formula & space group & case & method & remark & result \\
\hline
lone Si ad-atom on W(100) & - & - & GGA-PBEsol & the same calculation in r2SCAN+rVV10 missed its lab check on barriers & hopping diffusion barrier in the easiest direction 2.082 eV; hopping diffusion barrier in the second easiest direction 2.198 eV; barrier for exchange with a surface atom 2.195 eV \\
cubic GaAs & F$\bar{4}$3m, cubic & O_As at the Ga-core Lomer edge dislocation, Burgers vector 1/2⟨110⟩, line along ⟨110⟩, glide plane (001), core structure: 5/7 ring, one defect per 16.0 Å of line & HSE06 on r2SCAN geometries & the same calculation in r2SCAN missed its lab check in Si; includes the potential of a charged line, which depends on the cell; the crystal between the cell's cores is strongly sheared & binding energy to the dislocation (positive if they attract, Fermi level 0.28 eV above the valence band) 1.88 eV; binding energy to the dislocation (positive if they attract, Fermi level 0.69 eV above the valence band) 1.88 eV \\
amorphous SiO2 with 4.1 F per nm² & - & etch step (*O)2SiF2 + F(g) → (*O)SiF3 + *O• (F• breaking the Si-O back bond, from the Si side; once the site has reacted with 1 HF), at a site where one Si atom starts bonded to F at 1.56, F at 1.57, O at 1.60, O at 1.60 Å, 1.45 nm² cell & rev-vdW-DF2//r2SCAN+rVV10 & not checked against measurements; one patch of a glass that a learned potential made; one site of one small amorphous model; the surface is metastable, as it has a lower form & adsorption energy before reaction (negative if bound) -0.58 eV; reaction energy (from the separated reactants to the product) -1.17 eV \\
bimolecular oxidative-addition reaction between W(CO)$_{5}$(g) and HF(g) producing WHF(CO)$_{5}$(g) & - & - & transition-state theory with Eckart tunneling on ωB97M-V//ωB97X-D3(BJ) & this method missed its lab check on rates; may be far slower at low pressure & log10 of the reaction probability per collision (100 °C, high-pressure limit) -10.5; log10 of the reaction probability per collision (200 °C, high-pressure limit) -9.0; log10 of the reaction probability per collision (300 °C, high-pressure limit) -8.0; log10 of the reaction probability per collision (400 °C, high-pressure limit) -7.3 \\
gaseous TeMe(NEt2) & - & name: (diethylamido)(methyl)tellurium & G0W0@ωB97X-D3(BJ)//ωB97X-D3(BJ) & - & binding energy of occupied level 1 (counted from the highest, with levels of like energy grouped) 7.7 eV \\
reaction Si$_{2}$H$_{6}$* → SiH$_{3}$SiH$_{2}$* + H* on Si-terminated PtSi(011) (axes b < a < c) precovered with 17.7 Pt per nm² & - & surface cell area 1.58 nm² & RPBE//rev-vdW-DF2 & a pose with a barely broken bond is lower; an adsorbed state may be short-lived; no saddle, as the path falls straight to the products; a reactant or product has no intact minimum & energy of the proposed path's top above the separately adsorbed products 1.60 eV \\
reaction Ni(Me-amd)2* → Ni(CH3NC(CH3)NCH2)(Me-amd)* + H* on Al/Ni-terminated NiAl(110) precovered with 21.9 Ni per nm² & - & 1.64 nm² cell, Me-amd: N,N'-dimethylacetamidinate & harmonic transition-state theory on r2SCAN+rVV10//rev-vdW-DF2 & the same calculation in rev-vdW-DF2 missed its lab check on clean surfaces' barriers; may include the slab's own magnetism; the program warned about an electronic state; may be too fast, as any rise to the separated fragments isn't counted & log10 of the reaction probability per collision from the gas (300 °C) 0.0 \\
Si & - & complex of a substitutional carbon dopant and a substitutional platinum dopant, M$_{tot}$ = 0 μ_B at q = 0, M$_{tot}$ = 1 μ_B at q = -1 & HISS & such barriers missed their lab check, and real ones can be far lower & Marcus capture barrier (electron capture at charge 0) 0.07 eV; Marcus capture barrier (hole capture at charge -1) 2.00 eV \\
orthorhombic NiSi & Pnma, orthorhombic & cadmium substitutional on silicon & r²SCAN & not checked against measurements & solution energy (against bulk Cd and bulk Si) 1.55 eV \\
Ga-doped m-Hf$_{0.25}$Zr$_{0.75}$O$_{2}$ (P21/c), 6.25 cat% Ga, with 1.56% compensating O vacancies & - & zero pressure, one Zr$_{23}$Hf$_{7}$Ga$_{2}$O$_{63}$ SQS & HSE06 on r2SCAN+rVV10 geometries & not checked against measurements & theoretical band gap (counting any defect levels) 5.26 eV \\
HfZrO4 & Pc & C on O's site next to Sc on Hf's site, polar orthorhombic phase, Hf and Zr in alternate (001) planes, charge +2, spin 1/2, on the O site with 1 Hf and 2 Zr at a mean 2.11 Å, about C1 symmetry, nucleus: O with 1 C at 1.36 Å, 1 Sc at 2.17 Å, 1 Hf at 2.21 Å and 1 Zr at 2.60 Å, 1.36 Å from the atom with the most spin & r2SCAN on HSE06 geometries & in a test radical the isotropic part was over 25% off the all-electron value & isotropic ¹⁷O hyperfine coupling a -22.1 MHz; axial ¹⁷O hyperfine coupling b (A∥ = a + 2b) -17.9 MHz \\
α-Al2O3 & R-3c & Mg on Al's site next to Zn on Al's site, charge -1, spin 1/2, about C1 symmetry, nucleus: Zn with 6 O at 1.92 to 2.13 Å, part of the defect, 2.08 Å from the atom with the most spin & DD-PBE0 on HSE06 geometries & HSE06, which gave the structure, may spread the hole too far & quadrupole coupling eQVzz/h of ⁶⁷Zn 25.6 MHz; net spin on the atom (in its Voronoi cell) 0.085 electrons \\
amorphous multicomponent oxide with In, Ga and Zn cations in a mole ratio of 3:1:1 & - & In atom (neighbours O at 2.14, 2.17, 2.25, 2.25 and 2.28 Å; H at 1.84 Å; nearest metal Ga at 3.02 Å; 1.84 Å from the defect) at an O vacancy holding two H (charge +2; as one H on metal and a hydroxyl; the missing O was bonded to 4 In; nearest metals In at 2.1 Å, In at 2.5 Å, In at 2.6 Å, In at 3.1 Å and In at 3.7 Å) & HSE06 on r2SCAN geometries & such values missed their lab check, which had only other elements; a learned potential made the glass & quadrupole coupling C_Q of ¹¹⁵In -199 MHz; field-gradient asymmetry η 0.37 \\
substitutional Zn on the Al site at the Σ3 (112)[1$\bar{1}$0] symmetric tilt grain boundary of CsCl-type RhAl & - & Γ = 1/0.87 atoms/nm² & RPBE & not checked against measurements & Rice-Wang change in the work of separation per solute atom (negative if embrittling) (solute at its most stable site on either fracture surface) -0.16 eV \\
amorphous SiOCN with 11% H (modelled as Si40O40N18C10H14) & - & reaction Si-C + H2S → Si-SH + H-C of one molecule with one Si-C bond, at one 1.88 Å bond picked as typical, with the attacked Si bonded to 2 O, 1 N and 1 C, and the leaving C to 4 Si at angles of 105°, 111° and 122° to the bond & transition-state theory on r2SCAN+rVV10 & not checked against measurements; the glass is a bond-switching model; no tunnelling or back reaction & log10 of the prefactor in s⁻¹ (including the zero-point term, 25 °C) 13.1; log10 of the rate constant in s⁻¹ (once the molecule is beside the bond, 400 °C) -8.9; log10 of the rate per bond in s⁻¹ (in equilibrium with the gas at 1 bar, 400 °C) -13.5; log10 of the prefactor in s⁻¹ (including the zero-point term, 400 °C) 12.4; log10 of the rate constant in s⁻¹ (once the molecule is beside the bond, 900 °C) 0.0; log10 of the rate per bond in s⁻¹ (in equilibrium with the gas at 1 bar, 900 °C) -5.5 \\
β-Si3N4(0001) with 6.0 NH2 and 6.0 NH per nm² & - & etch step (*N)2(*NH)Si(OCH3) + H2O(g) → (*N)2(*NH)Si(OH) + CH3OH(g) (H2O replacing OCH3), 1.50 nm² cell & transition-state theory on RPBE//r2SCAN+rVV10 & r2SCAN+rVV10 missed its lab check on barriers; a lower path may exist & log10 of the rate of crossing the barrier in s⁻¹ (from the gas at 1 Torr, per free site, 25 °C) -39.2; log10 of the rate of crossing the barrier in s⁻¹ (from the gas at 1 Torr, per free site, 250 °C) -21.7; log10 of the rate of crossing the barrier in s⁻¹ (from the gas at 1 Torr, per free site, 600 °C) -12.2 \\
CdTe (F-43m) with Na on 6.25% of the Cd sites (9.0×10²⁰ cm⁻³) & - & periodic array of neutral dopants, at the undoped r2SCAN+rVV10 lattice, no spin-orbit coupling & LAK on r2SCAN geometries & not checked against measurements & shift of the valence band edge on doping (aligned at the host's cores) 0.067 eV; spectral weight kept by the valence band edge 97 %; share of the valence band edge on Na 0.1 %; shift of the conduction band edge on doping (aligned at the host's cores) 0.184 eV; spectral weight kept by the conduction band edge 94 %; share of the conduction band edge on Na 0.4 % \\
the reaction Al(CH3)Cl2* → AlCl2* + CH3* on Co(0001) & - & - & harmonic transition-state theory on RPBE//rev-vdW-DF2 & the barrier may be far too high, as the path may not begin at the reactant's lowest pose; no saddle, as the path falls straight to the products & log10 of the backward rate constant in s⁻¹ (300 °C, per site at unit coverages) 9.5; log10 of the reaction probability per collision from the gas (300 °C) -3.7 \\
O vacancy with 2 N in place of 2 O beside it near the interface of Al2O3 on Si(001) & - & 0.2 Å deep in a-Al$_{2}$O$_{3}$ from interface 1 (top (001) surface of Si) & r²SCAN & one site in one model; a metastable level in HSE06; its rebonding leaves an atom further out short of a bond; its depth differs with its charge; the same calculation in HSE06 missed its lab check & transition level above valence band of Si (+1/0) 0.15 eV; transition level above valence band of Si (0/-1) 0.23 eV \\
solid La(C12H19N2)3 (C12H19N2 has SMILES CC(C)N=C(C#CC1CC1)[N-]C(C)C) & - & molecular crystal, SG P$\bar{1}$, 2 f.u./primitive cell, hypothetical packing from the Ho analog, disordered structure modeled as ordered & rev-vdW-DF2 & - & mean La-N bond length 2.524 Å; shortest intermolecular H-H contact 2.09 Å; shortest intermolecular C-H contact 2.69 Å; shortest intermolecular C-C contact 3.48 Å \\
amorphous In-Ga-O with In:Ga = 1:5 & - & O atom (neighbours Ga at 1.86 Å (which has 4 O), Ga at 1.90 Å (5 O), Ga at 1.90 Å (5 O)), melt-quench model no. 6, without defects & HSE06 ΔSCF on r2SCAN geometries & not checked against measurements; a learned potential made the glass & core-level O 1s binding-energy shift (relative to its element's mean in the defect-free film) 0.03 eV \\
ZnO & - & rhenium substitutional on zinc, M$_{tot}$ = 1 μ_B at q = +4, M$_{tot}$ = 2 μ_B at q = +3 & HISS & an unsure charge correction; such values missed their lab check & vertical emission energy if radiative (electron capture at charge +4) 2.00 eV; vertical photoionization energy (hole release from charge +4) 1.46 eV \\
anatase TiO$_{2}$ & - & cobalt substitutional on titanium, charge +2, spin 3/2, about C1 symmetry, nucleus: O with 3 Ti at 1.91 to 2.00 Å, 4.21 Å from the atom with the most spin, mean of 2 alike & HSE & a lower, rearranged state exists; the sign means little, as η is near 1 & quadrupole coupling eQVzz/h of ¹⁷O -1.16 MHz; field-gradient asymmetry η 0.92 \\
product complex (PC) for the ligand exchange InCl$_{3}$(g) + BBr$_{3}$(g) → InBrCl$_{2}$(g) + BBr$_{2}$Cl(g) & - & total electron spin 0 & r2SCAN-D4//ωB97X-D3(BJ) & not checked against measurements & enthalpy at 298 K relative to the separated reactants -60.6 kJ/mol \\
monoclinic ZrO$_{2}$ & - & strontium substitutional on zirconium, spin magnetic moments of 0 and 1 μB in charge states 0 and -1, respectively, metastable in charge state -1 & DD-r2SCAN & one charge is never the lowest (negative U) & mass-weighted displacement ΔQ between the charge states (0/-1) 7.19 amu^½ Å; largest displacement of an atom between the charge states (0/-1) 1.38 Å \\
HfF4(-111) & - & top Hf atom (originally bonded to 6 F) carrying 1 OCH3 (the surface has 1 F fewer), 1.78 nm² cell & r2SCAN+rVV10 & - & Bader charge of the Hf atom 2.82 e; total Bader charge of the ligands -0.54 e; outward displacement of the Hf atom 0.01 Å; length of the Hf atom's shortest bond to the surface 2.09 Å; number of the Hf atom's remaining bonds to the surface 4 \\
reactant complex of the gas-phase oxygen transfer MoCp(CO)(NO) + N2O → MoOCp(CO)(NO) + N2 & - & total electron spin 0 & PBE0-D3(BJ)//ωB97X-D3(BJ) (ωB97X-V for some structures) & not checked against measurements & enthalpy at 298 K relative to the separated reactants -111.6 kJ/mol \\
gaseous CoCp(CO)(SMe2) & - & name: carbonyl(cyclopentadienyl)(dimethyl sulfide)cobalt & binary-encounter-Bethe (BEB) theory on G0W0 levels//ωB97X-D3(BJ) & not checked against measurements; a ground state's spin is unsure & peak total electron-impact ionization cross section 30.2 Å²; electron energy at the peak of the ionization cross section 80 eV \\
a free-standing (111) film of 5 cation layers cut from cubic (fluorite, Fm-3m) CeO2 & - & with 1 × (O replaced by 2 Cl) on each face per 51 Å² cell & r2SCAN+rVV10 & not checked against measurements & mean bond length in cation layer 1 (counted from the surface, mean of both faces) 2.356 Å; mean bond length in cation layer 2 (counted from the surface, mean of both faces) 2.349 Å; mean bond length in cation layer 3 (counted from the surface, mean of both faces) 2.350 Å \\
cubic ZrC & Fm$\bar{3}$m, cubic & Bi solute, chemical-potential range limited by precipitation of the pure elements or by vacancies forming spontaneously, without other compounds as competing phases & optB86b-vdW on r2SCAN geometries & the same calculation in r2SCAN missed its lab check & equilibrium activation energy of diffusion by C vacancies, from its most stable site (Zr-rich) 3.40 eV; equilibrium activation energy of diffusion by C vacancies, from its most stable site (C-rich) 5.54 eV \\
atomic Cl adsorbed on Co/Si-terminated CoSi(100) precovered with 1.3 iPr-amd per nm² & - & 1.56 nm² cell, iPr-amd: N,N'-diisopropylacetamidinate & rev-vdW-DF2 & this method missed its lab check on clean surfaces & adsorption energy (negative if bound) -3.55 eV \\
amorphous multicomponent oxide with In, Ga and Zn cations in a mole ratio of 1:3:6 & - & Zn atom (bonded to 4 O; 2.89 Å from the defect) at an O vacancy with one H 4.2 Å away (charge -1; as H on metal; the missing O was bonded to 1 Ga and 3 Zn; the metals nearest to the vacant site are Zn at 1.4 Å, Zn at 1.4 Å, Zn at 1.6 Å, Zn at 3.4 Å and Zn at 3.4 Å) & LAK on r2SCAN geometries & such values missed their lab check; a learned potential made the glass; metals trap two of the electrons, and in HSE06 such forms are almost never as stable as charge +1; the sign means little, as η is near 1 & quadrupole coupling C_Q of ⁶⁷Zn 35.9 MHz \\